- Ca₂NAt (space group R3̄m, #166): r2SCAN volume 23.9 Å³ per atom
- Cu₃AuAl₂ (space group C2/m, #12): r2SCAN volume 13.5 Å³ per atom
- ZrGaH (space group Pnma): r2SCAN volume 13.0 Å³ per atom
- HfRu₂Al₁₀ (space group Cmcm, #63): r2SCAN volume 15.5 Å³ per atom
- La₃Mg₃PtAu₂ (space group P6̄2m, #189): r2SCAN volume 24.8 Å³ per atom
- CuTi₅S₁₀ (space group P1̄, #2): r2SCAN volume 18.4 Å³ per atom
- Sr₂Pt₅Si₄ (space group Fmmm, #69): r2SCAN volume 19.0 Å³ per atom
- ScMn₂Ni₉ (space group P4/mmm, #123): r2SCAN volume 11.6 Å³ per atom